PBEsol run on Te2W, freestanding sheet finished: hole effective mass (harmonic mean over directions) = 0.419 m_e, average two-dimensional elastic modulus E2D = 96.82 N/m
PBE+D3(BJ) run on hexagonal La2O3 (P-3m1), -3% biaxial strain in the (0001) plane, other dimensions held finished: hole effective mass (harmonic mean over directions) = 1.253 m_e
PBEsol run on ScAl2N3 (Cmc21) (remark: doubtful) finished: hole effective mass (harmonic mean over directions) = 1.697 m_e
PBEsol run on CsInS2 (I4/mcm) finished: hole effective mass (harmonic mean over directions) = 0.688 m_e, GH = 12.86 GPa, modulus of elasticity (Hill average) = 32.71 GPa, elastic modulus C11 = 41.79 GPa, elastic modulus C12 = 9.17 GPa
optB88-vdW run on InGaSe2 (P3m1), +0.75% biaxial strain in the (0001) plane finished: hole effective mass (harmonic mean over directions) = 0.161 m_e
r2SCAN run on HfO8Si2Sn (P2) (remark: doubtful) finished: hole effective mass (harmonic mean over directions) = 2.382 m_e
LDA run on CdPbS2 (P3m1), using the PbCdSe2 cell parameters (remark: doubtful) finished: hole effective mass (harmonic mean over directions) = 0.861 m_e
PBE+D4 run on I2SSb2Se (Pmn2_1), ε_[010] = -1.2%, uniaxial finished: hole effective mass (harmonic mean over directions) = 0.994 m_e
PBEsol run on O4SZn (F-43m) (remark: doubtful) finished: hole effective mass (harmonic mean over directions) = 6.047 m_e
PBE run on rutile SnO2 (P42/mnm) finished: hole effective mass (harmonic mean over directions) = 1.478 m_e
PBEsol run on Al3N8P3 (P-6) (remark: doubtful) finished: hole effective mass (harmonic mean over directions) = 0.883 m_e
PBE+D3 run on ordered Ga0.5Al0.5P (R3m) finished: hole effective mass (harmonic mean over directions) = 0.268 m_e
r2SCAN run on NbO5Ta (P2/m) finished: hole effective mass (harmonic mean over directions) = 1.729 m_e
PBE run on ordered In0.5Al1.5O3 (R3) finished: hole effective mass (harmonic mean over directions) = 2.241 m_e
PBE run on AlInO3 (R32) (remark: doubtful) finished: hole effective mass (harmonic mean over directions) = 1.849 m_e
r2SCAN+rVV10 run on H2SO4 (P212121) (remark: doubtful) finished: hole effective mass (harmonic mean over directions) = 4.730 m_e
vdW-DF run on Cd2MgSe3 (P2_1), ε_[010] = -0.5%, uniaxial finished: hole effective mass (harmonic mean over directions) = 0.374 m_e
r2SCAN run on ordered W0.5Mo0.5Te2 (Pmma) (remark: doubtful) finished: hole effective mass (harmonic mean over directions) = 1.330 m_e
PBEsol run on LaYO3 (P3m1), +1.5% uniaxial strain along [0001] (remark: doubtful) finished: hole effective mass (harmonic mean over directions) = 1.114 m_e
r2SCAN run on BiGe2KO6 (I-42m) (remark: doubtful) finished: hole effective mass (harmonic mean over directions) = 1.327 m_e
rSCAN run on In2GaYN4 (Pm) finished: hole effective mass (harmonic mean over directions) = 1.929 m_e
PBE run on O4ScTa (P-4m2) finished: hole effective mass (harmonic mean over directions) = 1.305 m_e
PBE run on LaO6Sc2Y (P4/mmm) finished: hole effective mass (harmonic mean over directions) = 0.677 m_e
PBE+D3(BJ) run on ordered SnS1.75Se0.25 (P3m1) finished: hole effective mass (harmonic mean over directions) = 0.538 m_e
r2SCAN run on Na2LiS3 (Amm2), -1% biaxial strain in the (001) plane finished: hole effective mass (harmonic mean over directions) = 0.880 m_e
r2SCAN run on Ca3HfO9Ti2 (P-3m1) finished: hole effective mass (harmonic mean over directions) = 1.286 m_e
PBE run on AlGa2O6Sc (R3) (remark: doubtful) finished: hole effective mass (harmonic mean over directions) = 1.964 m_e
PBE+D3(BJ) run on CsRbFCl (P4mm) (remark: doubtful) finished: hole effective mass (harmonic mean over directions) = 4.394 m_e
r2SCAN+rVV10 run on ScTeCl, sheet, -1% uniaxial strain along a shortest lattice vector finished: hole effective mass (harmonic mean over directions) = 1.638 m_e
LDA run on ordered PbZr0.5Ti0.5O3 (R3m), ε_biax = -1.6% in the (0001) plane finished: hole effective mass (harmonic mean over directions) = 0.572 m_e, energy relative to the unstrained structure = 6.576 meV per atom, direction-averaged in-plane stress σip (positive for tension) = -5.141 GPa
r2SCAN run on CsO8P2Sb (P-3), uniaxial [0001] strain of +1.6%, laterally clamped finished: hole effective mass (harmonic mean over directions) = 2.546 m_e
PBEsol run on ordered Sn0.2Si0.8C (R3m), ε_biax = -0.75% in the (10-10) plane finished: hole effective mass (harmonic mean over directions) = 0.613 m_e, energy relative to the unstrained structure = 2.011 meV per atom, direction-averaged in-plane stress σip (positive for tension) = -3.724 GPa